Computed values

ZnV2O4 (space group Cm)
functional: r²SCAN+U
largest spin moment within a sphere: 1.51 μB
observed: ZnV2O4 (Fd-3m): ordered moment = 0.8 μB (for V)

C3H5N (space group Pnma, orthorhombic)
functional: r²SCAN+rVV10 shifted to the HSE06 gap
refractive index at 589 nm (along a): 1.51
refractive index at 589 nm (along b): 1.50
refractive index at 589 nm (along c): 1.73

NiPd3Ga2 (space group Ibam, orthorhombic)
functional: r2SCAN
nearest neighbours (Ni–Ga): 2.42 Å
nearest neighbours (Pd–Ga): 2.47 Å

CsRbCa2Bi2 (space group P4mm)
functional: r²SCAN+rVV10
distance to the next valence band: 0.00 eV